Calculated properties

α-cristobalite SiO2(101) surface with 4.9 single silanol groups per nm², band of the skeletal bend at CH bonded to two C and Hf (the lower in wavenumber of 2 such; 2 modes per cell) at the reacting site after the step O-H* + HfCp(NMe2)3 → O-Hf(C5H5)(NMe2)2* + HNMe2, A_cell = 1.6 nm²
functional: r²SCAN+rVV10
remark: not checked against measurements; the product may have lower forms
I_IR per cell (E ⊥ surface): 0.5 km/mol

acetic acid adsorbed on bare CoSi2(111), ending in a Si-Co-Si trilayer, coverage 0.91 per nm², reacted: split into C2H3O (on Co and Si) and OH (on Si), 1 C-O bond opened
functional: rev-vdW-DF2
remark: not checked against measurements; other products may be lower
reactive chemisorption energy, gas-phase reference (negative = exothermic): -1.55 eV

freestanding corundum-type Al2O3 (α phase, R-3c) nanosheet with (11-20) faces and a thickness of 6 cation layers, 4.8 × 4.8 × 13.0 Å cell setting, surface peroxide formed by adding 1 O per face per 36 Å² cell
functional: r²SCAN+rVV10
remark: not checked against measurements
relative change in interlayer spacing from the bulk value for cation layers 1 and 2 (layer 1 at the surface, mean of the two faces): 1.1 %
relative change in interlayer spacing from the bulk value for cation layers 2 and 3 (layer 1 at the surface, mean of the two faces): 0.2 %
relative change in interlayer spacing from the bulk value for cation layers 3 and 4 (layer 1 at the surface, mean of the two faces): 0.0 %

amorphous InGaZnO4 with an amorphous SiO2 overlayer, Ga vacancy with added H (charge 0; 2.8 Å into the amorphous InGaZnO4 from the interface; nearest its centre are H at 0.6 Å, O at 1.4 Å and O at 1.9 Å) in a stack
functional: PBEsol on HSE06 geometries
remark: atoms' shifts narrowly missed their lab check; one small model of the interface; includes a wider rearrangement of the stack
defect-induced O 1s BE shift without final-state effects (one atom 3.5 Å from the defect center, 2nd highest signed value of the 3 site types there): -0.15 eV
initial-state O 1s BE shift due to the defect for the atom with the highest of 3 distinct values 3.5 Å from its center: 0.07 eV
defect-induced initial-state O 1s binding-energy shift for one atom 3.6 Å from the defect center (lower-valued of 2 site types at that distance): -0.35 eV
defect-induced O 1s XPS binding energy shift in the initial-state approximation for the one atom of the higher-valued of 2 types located 3.6 Å from the center of the defect: 0.23 eV
defect-induced Ga 2p BE shift in the initial-state approximation (one atom, 3.7 Å from the defect center): 0.04 eV
defect-induced O 1s BE shift in the initial-state approximation (one atom, 3.8 Å from the defect center): 0.04 eV